DFT results

Within r2SCAN, the (011) surface plane of orthorhombic Ge<sub>2</sub>O<sub>6</sub>Pb [P2<sub>1</sub>2<sub>1</sub>2, no. 18] (a different cut) is found to have an E<sub>surf</sub> of 1.28 J/m².
RhVOF4 [P-1] was studied in r²SCAN+U, where its density ρ equals 4.98 g/cm3 and its formation energy with respect to competing phases equals 31 meV per atom.
γ-O<sub>3</sub>Sb<sub>2</sub> was studied in r2SCAN, where its formation enthalpy equals -1.37 eV atom⁻¹. In experiments on Sb4O6 (cubic, Fd-3m), the formation enthalpy is -1409.2 kJ/mol (298 K).
Within r2SCAN, trigonal CrScTe<sub>2</sub> [P-3m1, no. 164] is found to have a theoretical bandgap of 0.00 eV.
Within r2SCAN, orthorhombic AuGaO<sub>5</sub>Si [Pnma, no. 62] is found to have a formation enthalpy of -1.77 eV atom⁻¹.
cubic CW [Fm-3m, no. 225] was studied in r2SCAN, where its density ρ equals 15.64 g/cm3, its cohesive energy of the solid equals 7.48 eV atom⁻¹ and its D(E<sub>F</sub>) equals 0.498 per eV per atom. As measured, CW (P-6m2) has a density of 15.8 g/cm³ (ceramic, sintered) and a cohesive energy of 376 kcal/mol, or 8.15 eV per atom.
CaSn2As2 [R-3m] was studied in r²SCAN+rVV10, where its mean atomic volume equals 25.9 Å^3/atom.
The (120) surface plane of perovskite NaO<sub>3</sub>Sb [Pnma, no. 62] was studied in r2SCAN, where its E<sub>surf</sub> equals 1.43 J/m².
cubic AuSbSr<sub>2</sub> [Fm-3m, no. 225] was studied in HSE06, where its theoretical bandgap equals 0.85 eV.
Within r²SCAN+U, Hf2GeO6 [P321] is found to have a mean atomic volume of 11.3 Å^3/atom.
β-Ca<sub>3</sub>N<sub>2</sub> was studied in r2SCAN, where its density ρ equals 2.72 g/cm3, its formation energy with respect to competing phases equals 17 meV per atom and its cohesive energy of the solid equals 4.10 eV atom⁻¹. When Ca3N2 (Ia-3) is measured, the density is 2.62 g/cm³.
monoclinic Ga<sub>2</sub>Ge<sub>3</sub>RuTi<sub>3</sub> [P2<sub>1</sub>, no. 4] was studied in r2SCAN, where its mean atomic volume equals 16.6 Å^3/atom.
cubic Cu<sub>2</sub>MgMn<sub>3</sub>O<sub>8</sub> [P4<sub>3</sub>32, no. 212] was studied in r²SCAN+U, where its mean atomic volume equals 10.2 Å^3/atom.
Within r²SCAN+rVV10, the (11-20) surface plane of trigonal Cd<sub>4</sub>Hg<sub>3</sub>I<sub>2</sub>Te<sub>6</sub> [P3m1, no. 156] is found to have an E<sub>surf</sub> of 0.25 J/m².
Within r²SCAN+rVV10, In2Ge2S3 [R3m] is found to have a theoretical E<sub>g</sub>^dir of 0.79 eV.
Within r²SCAN+rVV10, ZrWMoO7 [Cm] is found to have a formation enthalpy of -2.57 eV atom⁻¹.
Within PBEsol, the (102) surface plane of tetragonal Au<sub>2</sub>CoPb<sub>8</sub>Pd<sub>6</sub>Zr<sub>8</sub> [P-42m, no. 111] is found to have an E<sub>surf</sub> of 1.39 J/m².
gamma''-FeN was studied in PBEsol, where its shear elastic modulus equals 78 GPa and its Young modulus equals 215 GPa.
monoclinic MnO<sub>5</sub>RhSe [P2<sub>1</sub>/c, no. 14] was studied in HSE06+D3, where its net magnetic moment μ equals 0.50 μ_B/atom.
Within PBEsol, the (001) surface plane of orthorhombic InNi<sub>2</sub>Pd<sub>4</sub> [Cmmm, no. 65] is found to have an E<sub>surf</sub> of 1.79 J/m².
Within r2SCAN, Rh2FeIn [P4/mmm] is found to have a shear elastic modulus of 73 GPa and a Young modulus of 195 GPa.
Within r2SCAN, monoclinic Fe<sub>3</sub>N<sub>2</sub>S [Cc, no. 9] is found to have a formation enthalpy of -0.24 eV atom⁻¹.
Within r2SCAN, monoclinic CoMnN<sub>2</sub>Sr [Cc, no. 9] is found to have a mean atomic volume of 13.5 Å^3/atom.
Within r2SCAN, Co2GeS4 [I-42m] is found to have a mean atomic volume of 20.2 Å^3/atom.